Calculated properties

* CaAl2O4 (calcium monoaluminate) in P21/m, substitutional rhodium impurity at the aluminum site (site 2 of 2), 1 of 8 replaced: DD-r2SCANH calculated largest Eg near the Fermi energy 6.770 eV, calculated energy gap between occupied and unoccupied states 6.770 eV
* Cs2TiBr5I (1 0 0) surface in I4mm, 7.7 Å thick: PBEsol calculated band gap 1.43 eV
* Pb2TiSnO6 in I4mm: PBEsol formation energy per atom -1.94 eV per atom
* Cs4RuO4 in I4/m, substitutional sulfur impurity at the oxygen site, 1 of 16 replaced: r2SCAN+D3(BJ)-ATM (remark: not the ground state) total spin magnetic moment of the cell 8 μB, largest atomic spin magnetic moment 1.159 μB
* CaPtAl in Pnma, (100) surface, 10.6 Å film: r2SCAN work function 4.07 eV
* V2Pd5 (1 1 0) surface in C2/c, 8.7 Å thick: r2SCAN surface energy γ 1.68 J m-2
* Nb2VW (1 1 0) surface in Fm-3m, 9.0 Å thick: HSE06 near-Fermi-level density of states (DOS, window half-width ≈ 0.2 eV) 0.822 states/eV per atom
* D019 Ti3In in P63/mmc, Nb substituting for In, 1 in 6: HSE06 near-Fermi-level density of states (DOS, window half-width ≈ 0.4 eV) 0.685 states/eV per atom
* Rb2Na2Cu2SbP in Pm: HSE06 (remark: doubtful: the cell and its end members may not have kept one structure) mixing energy relative to RbNaCuP and RbNaCuSb in the P21/m structure 7.780 meV/atom
* La5GeSe4 in I4/m, neutral lanthanum vacancy defect (next to 2 Ge and 4 Se), relative to the pure elements, supercell of 30 atoms: PBEsol ΔEf 3.60 eV
* WTi2VC4 (11-20) surface in R3m, 6.0 Å thick: SOGGA (remark: doubtful: it includes the strain energy of another functional's geometry) surface energy γ 3.52 J m-2
* Fe4Pd4Ni (0 0 1) surface in I4/mmm, 3.6 Å thick: r2SCAN largest atomic spin magnetic moment 3.300 μB
* PbSbO2I (1 1 0) surface in P21/m, 11.0 Å thick: HSEsol (remark: doubtful: it includes the strain energy of another functional's geometry) surface energy γ 0.35 J m-2
* NbNiAs (0 0 1) surface in Pnma, 3.6 Å thick: SG4 work function 3.83 eV
* ScZnIn in P63mc: r2SCAN formation energy per atom -0.49 eV per atom
* TaNb2Ru5 (1 0 0) surface in Pbam, 13.5 Å thick: HISS calculated band gap 0.00 eV
* CsPbBr3 (caesium lead bromide) in R-3c, substitutional bismuth impurity at the lead site, 1 of 6 replaced: DSH (remark: doubtful) total spin magnetic moment of the cell 0.500 μB, largest atomic spin magnetic moment 0.129 μB
* LiCaAs in P4/nmm, neutral calcium antisite on the lithium site, relative to the pure elements, supercell of 24 atoms: PET-OMat-S (machine-learned potential) ΔEf 1.19 eV
* Sr3Au9Ag2 in C2/m, Ga substituting for Au (8-fold site), 1 in 18: r2SCAN lattice parameter a 14.63 angstrom, unit cell dimension b 9.665 angstrom, cell length c 4.647 angstrom, average distance from the dopant site to its 8 nearest neighbors 2.762 angstrom, change in average atomic volume -0.534 %
* Hf4CuZn in P4/mmm, (110) surface, 6.7 Å film: vdW-DF near-Fermi-level density of states (DOS, window half-width ≈ 0.2 eV) 1.323 states/eV per atom
* LaYNiCu in Amm2: HSE06 near-Fermi-level density of states (DOS, window half-width ≈ 0.2 eV) 0.686 states/eV per atom
* Mg2Cu3P in P63/mmc: HISS calculated band gap 0.00 eV
* SrCa3Au2P2 in Cm: PBEsol (remark: doubtful: it relaxed to a cell whose proportions differ from the given one's by over 8%) effective mass of electrons 0.48 m_0
* ordered Hf0.25Zr0.75MoSi in Pm: AM05 calculated band gap 0.00 eV
* Mg4IrPtSn2 in P-6m2: r2SCAN lattice parameter a 4.566 angstrom, cell length c 8.564 angstrom
* Y4SiAs2Se in I-4m2, substitutional antimony impurity at the arsenic site (site 2 of 2), 1 of 8 replaced: r2SCAN energy of substitution 1.19 eV
* TlCuZrSe3 in Cmcm: MACE-MPA-0 (machine-learned potential) formation energy per atom -0.88 eV per atom
* ordered InP0.75Sb0.25 in Pmm2, substitutional arsenic impurity at the phosphorus site (site 1 of 2), 1 of 12 replaced: HISS calculated largest Eg near the Fermi energy 0.938 eV, calculated energy gap between occupied and unoccupied states 0.938 eV
* CaMgTe2Mo2O12 in P-4: r2SCAN+rVV10 orientationally averaged effective hole mass (harmonic average) 2.706 m_0, median of the optical transition energies 7.317 eV, mixing energy relative to MgTeMoO6 and CaTeMoO6 in the P21212 structure -2.028 meV/atom
* Cu2SnP2 (10-11) surface in P-3m1, 8.8 Å thick: LDA (remark: doubtful: it includes the strain energy of another functional's geometry) surface energy γ 0.65 J m-2
* Cu2Si (10-10) surface in P-62m, 4.0 Å thick: r2SCAN nearest-neighbor distance averaged over all atoms 2.418 angstrom, slab thickness d between the centres of the outermost atoms 2.247 angstrom, shortest nearest-neighbor distance 2.356 angstrom
* LaIrAl (0 1 0) surface in Pnma, 6.4 Å thick: r2SCAN near-Fermi-level density of states (DOS, window half-width ≈ 0.2 eV) 0.530 states/eV per atom